At the r2SCAN+rVV10 level, orthorhombic SmBiW<sub>2</sub>O<sub>9</sub> [Pnma] (remark: 4f levels left out) shows a theoretical min. direct gap of 3.64 eV.